{"formula": "Ca3CoFe12Ti16O48", "sg": "P1, #1", "xc": "r²SCAN+U", "net spin moment [μB/atom]": 0.56}
{"formula": "Th4Ru7Sb6", "sg": "Im-3m, #229", "xc": "r²SCAN+rVV10", "net spin moment [μB/atom]": 0.00}
{"formula": "Pr2SiP", "sg": "Cmcm", "xc": "DFT (r2SCAN)", "remark": "4f moments left out", "net spin moment [μB/atom]": 0.00}
{"formula": "Zn16GeSi15As16P16", "sg": "C2, #5", "xc": "r²SCANh", "net spin moment [μB/atom]": 0.00}
{"formula": "ZnIn2GeN4", "sg": "I-42m, #121", "xc": "hybrid DFT (HSE06)", "net spin moment [μB/atom]": 0.00}
{"formula": "rock-salt ScS", "sg": "Fm-3m", "xc": "DFT (PBEsol)", "net spin moment [μB/atom]": 0.00}
{"formula": "Ca2CeO4", "sg": "Pbam, #55", "xc": "hybrid DFT (HSE06)", "net spin moment [μB/atom]": 0.00}
{"formula": "Zn5Al2S8", "sg": "I-4m2, #119", "xc": "DFT (r2SCAN)", "net spin moment [μB/atom]": 0.00}
{"formula": "Cu9Al27SbAs17Se18", "sg": "Pmm2, #25", "xc": "r²SCANh", "net spin moment [μB/atom]": 0.00}
{"formula": "La3Pd3Cu2", "sg": "P-62m, #189", "xc": "DFT (r2SCAN)", "net spin moment [μB/atom]": 0.00}
{"formula": "FeTiO3", "sg": "P-1", "xc": "r²SCAN+U", "net spin moment [μB/atom]": 0.00}
{"formula": "GaGeS", "sg": "P-3m1, #164", "xc": "r²SCAN+rVV10", "net spin moment [μB/atom]": 0.00}
{"formula": "TaRhGe", "sg": "Pnma", "xc": "DFT (r2SCAN)", "net spin moment [μB/atom]": 0.00}
{"formula": "LaPd2Pt3", "sg": "P6/mmm, #191", "xc": "DFT (r2SCAN)", "net spin moment [μB/atom]": 0.00}
{"formula": "HfTi3C4", "sg": "Cmmm, #65", "xc": "DFT (r2SCAN)", "net spin moment [μB/atom]": 0.00}
{"formula": "Ti2MoPb", "sg": "P4/mmm, #123", "xc": "r²SCAN+rVV10", "net spin moment [μB/atom]": 0.00}
{"formula": "V2Sb", "sg": "Pmmn, #59", "xc": "DFT (r2SCAN)", "net spin moment [μB/atom]": 0.00}
{"formula": "Ca4ZnO5", "sg": "I4, #79", "xc": "DFT (r2SCAN)", "net spin moment [μB/atom]": 0.00}
{"formula": "TaS", "sg": "Fm-3m", "xc": "DFT (r2SCAN)", "net spin moment [μB/atom]": 0.00}
{"formula": "La2Mo2O7", "sg": "Pnnm, #58", "xc": "r²SCAN+U", "net spin moment [μB/atom]": 0.00}
{"formula": "MnNi4Zn3", "sg": "P4/mmm", "xc": "DFT (r2SCAN)", "net spin moment [μB/atom]": 0.62}
{"formula": "Sr9Sn3N2", "sg": "P-3m1, #164", "xc": "r²SCAN+rVV10", "net spin moment [μB/atom]": 0.06}
{"formula": "CuPN2", "sg": "I-42d, #122", "xc": "r²SCANh", "net spin moment [μB/atom]": 0.00}
{"formula": "orthorhombic calcium titanium trioxide", "xc": "r²SCANh", "net spin moment [μB/atom]": 0.00}